Calculated properties

formula  space group  case  theory  remark  substitution energy E_sub [eV]
tetragonal Ni1 Pd9 Sn2  P4/mmm, tetragonal  Pb_Sn, substituted fraction x = 1/4  HSE  doubtful: it includes the strain energy of another functional's geometry  -1.2
rhombohedral Ca3 Mg1 Pd8  R3m, rhombohedral  Hf_Ca (next to 3 Ca, 1 Mg and 12 Pd), substituted fraction x = 1/12  HSE  doubtful: it includes the strain energy of another functional's geometry  0.8
rhombohedral Ga4 Ir2 Ru1 Sr1  R-3m, rhombohedral  Cu_Ru, substituted fraction x = 1/4  MACE-MPA-0 (machine-learned potential)  -  0.4
rhombohedral Al2 As5 B1 Ga2  R3m, rhombohedral  Ge_Al (site 2 of 2), substituted fraction x = 1/8  r²SCAN  -  1.9